## NbPt3S8 in C2/m, monoclinic
rev-vdW-DF2 results
formation energy per atom: -0.58 eV atom⁻¹

## Pd3Fe7 in C2/m, spins ferromagnetic
r²SCAN+rVV10 results
remark: doubtful: it includes the strain energy of another functional's geometry
formation energy per atom: -0.01 eV atom⁻¹

## cadmium iodide, sheet
DFT (LDA) results
formation energy per atom: -0.89 eV atom⁻¹

## lead iron tantalate in P4/mmm, tetragonal
DFT (LDA) results
remark: not the ground state; doubtful: it includes the strain energy of another functional's geometry
formation energy per atom: -2.15 eV atom⁻¹

## ScMnNS in P4/mmm
mBEEF results
formation energy per atom: -1.15 eV atom⁻¹

## Al6P3AsSb2 in P3m1
DFT-PBEsol results
formation energy per atom: -0.33 eV atom⁻¹

## Y2Ir6Al3B in P-6m2, hexagonal
MACE-MPA-0 (machine-learned potential) results
formation energy per atom: -0.72 eV atom⁻¹

## TiIr2 in Pnma, orthorhombic
optB88-vdW results
formation energy per atom: -0.77 eV atom⁻¹

## niobium monosulfide in P63/mmc, hexagonal, hexagonal wurtzite as starting point
DFT-HSE06 results
remark: doubtful: it includes the strain energy of another functional's geometry
formation energy per atom: -0.51 eV atom⁻¹

## BaCu2Sn2 in P4/nmm, tetragonal
DFT (LDA) results
remark: doubtful: it includes the strain energy of another functional's geometry
formation energy per atom: -0.35 eV atom⁻¹

## TiPtPb in F-43m, cubic
RPA@r²SCAN results
formation energy per atom: -0.56 eV atom⁻¹

## Mg2CoAl in P63/mmc, hexagonal
MS-PBEl results
formation energy per atom: -0.01 eV atom⁻¹

## La2OSeF2 in R-3m, rhombohedral
SevenNet-0 (machine-learned potential) results
formation energy per atom: -3.45 eV atom⁻¹

## K2LaYO4 in P2/m, monoclinic
DFT-HSE06 results
formation energy per atom: -2.81 eV atom⁻¹

## AgCuIn2S4 in I-42m
DFT-HSE06 results
formation energy per atom: -0.58 eV atom⁻¹

## nickel germanide in F-43m, cubic
DFT (LDA) results
formation energy per atom: 0.30 eV atom⁻¹